GGA-PBEsol predicts that the (010) surface plane of AuCuSn2 intermetallic (Imm2) (film 5.3 angstroms in thickness) has a mean nearest-neighbour (NN) spacing of 2.639 Å, an extent of the slab's atomic coordinates along the surface normal of 4.716 Å and a shortest interatomic contact of 2.413 Å. GGA-PBE predicts that the (11-20) surface of MoP (P-6m2) (4.9 Å film) has a mean nearest-neighbour (NN) spacing of 2.413 Å, an extent of the slab's atomic coordinates along the surface normal of 3.729 Å and a shortest interatomic contact of 2.355 Å. GGA-PBEsol gives the (010) surface of BiSb3Se2Te4 (Cm) (4.2 Å film) a mean nearest-neighbour (NN) spacing of 2.698 Å, an extent of the slab's atomic coordinates along the surface normal of 4.009 Å and a shortest interatomic contact of 2.557 Å. GGA-PBE predicts that the (11-20) surface of InGaPSb (P3m1) (8.5 Å film) has a mean nearest-neighbour (NN) spacing of 2.522 Å, an extent of the slab's atomic coordinates along the surface normal of 7.681 Å and a shortest interatomic contact of 2.375 Å. GGA-PBEsol predicts that the (110) surface plane of Hf2ReZn intermetallic (Fm-3m) (film 4.6 angstroms in thickness) has a mean nearest-neighbour (NN) spacing of 2.657 Å, an extent of the slab's atomic coordinates along the surface normal of 2.409 Å and a shortest interatomic contact of 2.614 Å. GGA-PBEsol gives the (10-10) surface plane of hcp ruthenium metal (P63/mmc) (film 18.6 angstroms in thickness) a mean nearest-neighbour (NN) spacing of 2.616 Å, an extent of the slab's atomic coordinates along the surface normal of 16.87 Å and a shortest interatomic contact of 2.587 Å. GGA-PBE predicts that the (100) surface plane of orthorhombic palladium diselenide (film 15.8 angstroms in thickness) has a mean nearest-neighbour (NN) spacing of 2.484 Å, an extent of the slab's atomic coordinates along the surface normal of 14.13 Å and a shortest interatomic contact of 2.407 Å. GGA-PBE predicts that the (110) surface plane of NaCl-type caesium iodide (film 16.7 angstroms in thickness) has a mean nearest-neighbour (NN) spacing of 3.844 Å, an extent of the slab's atomic coordinates along the surface normal of 13.77 Å and a shortest interatomic contact of 3.800 Å. GGA-PBE gives the (100) surface plane of titanium iron boride TiFeB2 (Pmn21) (film 9.1 angstroms in thickness) (remark: not the ground state) a mean nearest-neighbour (NN) spacing of 1.974 Å, an extent of the slab's atomic coordinates along the surface normal of 7.645 Å and a shortest interatomic contact of 1.768 Å. GGA-PBEsol gives the (11-20) surface plane of gallium aluminum oxide GaAlO3 (R-3) (film 4.9 angstroms in thickness) a mean nearest-neighbour (NN) spacing of 1.835 Å, an extent of the slab's atomic coordinates along the surface normal of 4.224 Å and a shortest interatomic contact of 1.755 Å. GGA-PBE predicts that the (001) surface plane of ZnSnO3 (zinc tin trioxide) (C2/m) (film 23.0 angstroms in thickness) has a mean nearest-neighbour (NN) spacing of 1.998 Å, an extent of the slab's atomic coordinates along the surface normal of 22.15 Å and a shortest interatomic contact of 1.896 Å. GGA-PBEsol predicts that the (010) surface plane of TaWGe2Si2 (Amm2) (film 4.6 angstroms in thickness) has a mean nearest-neighbour (NN) spacing of 2.574 Å, an extent of the slab's atomic coordinates along the surface normal of 3.080 Å and a shortest interatomic contact of 2.522 Å. GGA-PBEsol predicts that the (11-20) surface plane of ordered CdS0.5Se0.5 (P3m1) (film 8.4 angstroms in thickness) has a mean nearest-neighbour (NN) spacing of 2.508 Å, an extent of the slab's atomic coordinates along the surface normal of 6.944 Å and a shortest interatomic contact of 2.449 Å. GGA-PBEsol gives the (11-20) surface plane of CdSiCS (P3m1) (film 5.0 angstroms in thickness) a mean nearest-neighbour (NN) spacing of 2.014 Å, an extent of the slab's atomic coordinates along the surface normal of 4.327 Å and a shortest interatomic contact of 1.799 Å. GGA-PBE gives the (001) surface plane of zinc tin oxide ZnSn2O5 (Cmcm) (film 15.6 angstroms in thickness) a mean nearest-neighbour (NN) spacing of 2.017 Å, an extent of the slab's atomic coordinates along the surface normal of 13.97 Å and a shortest interatomic contact of 1.904 Å. GGA-PBE gives the (11-20) surface of Mg2Cd2Se3Te (P3m1) (4.4 Å film) a mean nearest-neighbour (NN) spacing of 2.581 Å, an extent of the slab's atomic coordinates along the surface normal of 3.003 Å and a shortest interatomic contact of 2.520 Å. GGA-PBE predicts that the (110) surface of Cs2ScInF6 (Fm-3m) (10.0 Å film) has a mean nearest-neighbour (NN) spacing of 2.287 Å, an extent of the slab's atomic coordinates along the surface normal of 9.094 Å and a shortest interatomic contact of 1.979 Å. GGA-PBE predicts that the (010) surface plane of magnesium tin oxide MgSn2O3 (P21/m) (film 8.0 angstroms in thickness) has a mean nearest-neighbour (NN) spacing of 2.079 Å, an extent of the slab's atomic coordinates along the surface normal of 6.084 Å and a shortest interatomic contact of 1.967 Å. rev-vdW-DF2 gives a two-dimensional crystal of GeC (germanium carbide) (P-6m2) (1-layer) a mean nearest-neighbour (NN) spacing of 1.865 Å, a distance between the outermost atomic planes of 0.000 Å and a lattice constant a of 3.231 Å. GGA-PBEsol gives a (0001) film of VSi2 (about 8 Å thick, with Ta for the outermost V) a mean nearest-neighbour (NN) spacing of 2.498 Å, a distance between the outermost atomic planes of 6.511 Å and a nearest-neighbor distance between a substituted site and the rest of the film of 2.526 Å. GGA-PBE predicts that the (001) surface plane of rutile germanium oxide (P42/mnm) (film 4.4 angstroms in thickness) has a mean nearest-neighbour (NN) spacing of 1.787 Å, an extent of the slab's atomic coordinates along the surface normal of 3.265 Å and a shortest interatomic contact of 1.762 Å. GGA-PBE gives the (100) surface plane of calcium cadmium fluoride CaCdF4 (Pmmn) (film 5.8 angstroms in thickness) a mean nearest-neighbour (NN) spacing of 2.317 Å, an extent of the slab's atomic coordinates along the surface normal of 3.913 Å and a shortest interatomic contact of 2.288 Å. rev-vdW-DF2 predicts that a two-dimensional crystal of PbI2 (lead diiodide) (Cmce) (N = 3 layers) has a mean nearest-neighbour (NN) spacing of 3.245 Å, a distance between the outermost atomic planes of 18.30 Å and an average interlayer spacing of 7.245 Å. PBE+D3(BJ) gives a two-dimensional crystal of 3R-molybdenum(IV) selenide (R3m) (N = 4 layers) a mean nearest-neighbour (NN) spacing of 2.529 Å, a distance between the outermost atomic planes of 22.40 Å and an average interlayer spacing of 6.348 Å. GGA-PBEsol gives the (100) surface plane of RuRh intermetallic (C2) (film 5.7 angstroms in thickness) a mean nearest-neighbour (NN) spacing of 2.546 Å, an extent of the slab's atomic coordinates along the surface normal of 4.359 Å and a shortest interatomic contact of 2.494 Å. r2SCAN+D3(BJ) gives a two-dimensional crystal of skippenite (Bi2Se2Te) (N = 2 layers) a mean nearest-neighbour (NN) spacing of 2.940 Å, a distance between the outermost atomic planes of 17.23 Å and an average interlayer spacing of 9.970 Å. GGA-PBE gives the (110) surface plane of hawleyite (cadmium(II) sulfide) (film 10.5 angstroms in thickness) a mean nearest-neighbour (NN) spacing of 2.515 Å, an extent of the slab's atomic coordinates along the surface normal of 8.653 Å and a shortest interatomic contact of 2.475 Å. GGA-PBE predicts that the (010) surface plane of ordered TaW0.5Mo1.5 (Amm2) (film 6.9 angstroms in thickness) has a mean nearest-neighbour (NN) spacing of 2.731 Å, an extent of the slab's atomic coordinates along the surface normal of 4.695 Å and a shortest interatomic contact of 2.700 Å. GGA-PBE predicts that the (010) surface plane of gallium aluminum nitride Ga2AlN3 (Imm2) (film 14.3 angstroms in thickness) has a mean nearest-neighbour (NN) spacing of 1.907 Å, an extent of the slab's atomic coordinates along the surface normal of 12.68 Å and a shortest interatomic contact of 1.854 Å. GGA-PBEsol gives the (100) surface plane of ordered W0.5Mo0.5O2 (Cmmm) (film 13.9 angstroms in thickness) a mean nearest-neighbour (NN) spacing of 1.942 Å, an extent of the slab's atomic coordinates along the surface normal of 13.76 Å and a shortest interatomic contact of 1.817 Å. r²SCAN gives the (110) surface plane of CsCl-type ScRh (film 11.3 angstroms in thickness) a mean nearest-neighbour (NN) spacing of 2.724 Å, an extent of the slab's atomic coordinates along the surface normal of 9.123 Å and a shortest interatomic contact of 2.639 Å. GGA-PBE predicts that the (001) surface of TiRuSi (Pnma) (3.6 Å film) has a mean nearest-neighbour (NN) spacing of 2.426 Å, an extent of the slab's atomic coordinates along the surface normal of 2.343 Å and a shortest interatomic contact of 2.382 Å.